DFT results

Au4Pb2P3Sb (Cm, monoclinic), +1% uniaxial strain parallel to [100]; PET-MAD-S 1.6 (machine-learned potential); strain energy: 0.830 meV atom⁻¹; σ (uniaxial, tension positive): 1.093 GPa
BaSrHfTiO6 (Pmmm, orthorhombic), -3% uniaxial strain parallel to [001]; AM05+U; strain energy: 10.66 meV atom⁻¹; σ (uniaxial, tension positive): -8.429 GPa
RbLaF4 (R-3m), +1.6% biaxial strain in the (0001) plane; DFT-LDA; strain energy: 2.754 meV atom⁻¹; average in-plane stress (σxx + σyy)/2 (tensile > 0): 1.898 GPa
SrCaTiSnO6 (I-4), -1.5% biaxial strain in the (100) plane; PET-OMat-S (machine-learned potential); strain energy: 5.617 meV atom⁻¹; average in-plane stress (σxx + σyy)/2 (tensile > 0): -4.862 GPa
PbSe, sheet, -1% biaxial strain in its plane; MACE-MPA-0 (machine-learned potential); strain energy: 2.220 meV atom⁻¹; average in-plane stress (tensile positive): -0.754 N/m
MgSnAs2 (R3m, rhombohedral), -3% uniaxial strain parallel to [0001]; MACE-MPA-0 (machine-learned potential); strain energy: 3.721 meV atom⁻¹; σ (uniaxial, tension positive): -1.373 GPa
HfWO5 (Pmn2_1, orthorhombic), +1% (010) biaxial strain; PET-OMat-S (machine-learned potential) (remark: doubtful); strain energy: 2.983 meV atom⁻¹; average in-plane stress (σxx + σyy)/2 (tensile > 0): 3.426 GPa
TiSi2O6 (C2, monoclinic), +2% (100) biaxial strain; rigid-ion Morse (force field); strain energy: 1.752 meV atom⁻¹; average in-plane stress (σxx + σyy)/2 (tensile > 0): 0.934 GPa
Zr2TiSiO8 (Cmmm, orthorhombic), -3% strain along the [100] axis, no transverse cell relaxation; rigid-ion Morse (force field); strain energy: 15.58 meV atom⁻¹; σ (uniaxial, tension positive): -15.78 GPa
α-LiBi, +2.4% strain along the [100] axis, no transverse cell relaxation; MACE-MPA-0 (machine-learned potential); strain energy: 3.518 meV atom⁻¹; σ (uniaxial, tension positive): 1.905 GPa
ZrSi3O8 (Fmm2, orthorhombic), -2% uniaxial strain parallel to [001]; PET-MAD-S 1.6+D3(BJ) (machine-learned potential); strain energy: 1.447 meV atom⁻¹; σ (uniaxial, tension positive): -1.130 GPa
Nb3VC2 (P3m1, trigonal), strained +1.5% in shear between [1-100] and [11-20]; MACE-MPA-0 (machine-learned potential); strain energy: 1.117 meV atom⁻¹; shearing stress: 1.790 GPa